Calculated properties

Formula	Symmetry	Theory	Result
CrBiS2	R-3m	optPBE-vdW	D(E) averaged from about 0.4 eV below to about 0.4 eV above EF 0.199 states/eV per atom; largest local spin magnetic moment μ_spin 2.829 μB
Cu2HfZr2S8	C2/m	PBEsol+SOC	D(E) averaged from about 0.4 eV below to about 0.4 eV above EF 0.402 states/eV per atom